compound & case & theory & remark & result \\
\hline
an O dangling bond (backed by two Hf) with added H near the interface of amorphous HfO2 on monolayer WS2 & 1.4 Å into the amorphous HfO2 from interface 2 & r2SCAN+rVV10 & one site in one model; this method missed its lab check & O-H bond length, charge state 0 0.964 Å; harmonic O-H stretching-mode wavenumber (q = 0) 3766 cm^-1; anharmonic O-H stretch wavenumber, charge state 0 3590 cm^-1; harmonic O–deuterium stretch wavenumber, q = 0 2742 cm^-1; O-D local vibrational mode (LVM) frequency with anharmonic correction, charge state 0 2648 cm^-1 \\
O vacancy plus H close to the interface between SiO2 and a polar face of GaN & a-SiO2/GaN(0001) Ga-face, interface 1, 2.5 Å into the a-SiO2 & r2SCAN & one site in one model; the passivant doesn't stay bonded at the defect; this method missed its lab check & O-H bond length, charge state +1 0.976 Å; harmonic O-H stretching-mode wavenumber (q = +1) 3522 cm^-1; anharmonic O-H stretch wavenumber, charge state +1 3295 cm^-1; harmonic O–deuterium stretch wavenumber, q = +1 2564 cm^-1; O-D local vibrational mode (LVM) frequency with anharmonic correction, charge state +1 2443 cm^-1 \\
P replacing one Si atom near the interface of the HfSiO4/Si(001) stack after H addition & 3.2 Å below the upper HfSiO4/Si(001) interface (interface 1), in the Si & r2SCAN & one site in one model; its depth differs with its charge; this method missed its lab check & O-H bond length, charge state +2 0.966 Å; harmonic O-H stretching-mode wavenumber (q = +2) 3698 cm^-1; anharmonic O-H stretch wavenumber, charge state +2 3485 cm^-1; harmonic O–deuterium stretch wavenumber, q = +2 2692 cm^-1; O-D local vibrational mode (LVM) frequency with anharmonic correction, charge state +2 2580 cm^-1 \\
O vacancy with added OH near the interface of SiO2 on Si0.75Ge0.25(001) strained to Si & distance from interface 1 into the Si0.75Ge0.25: 0.3 Å & r2SCAN & one site in one model; this method missed its lab check & O-H bond length, charge state +1 0.984 Å; harmonic O-H stretching-mode wavenumber (q = +1) 3435 cm^-1; anharmonic O-H stretch wavenumber, charge state +1 3205 cm^-1; harmonic O–deuterium stretch wavenumber, q = +1 2501 cm^-1; O-D local vibrational mode (LVM) frequency with anharmonic correction, charge state +1 2379 cm^-1 \\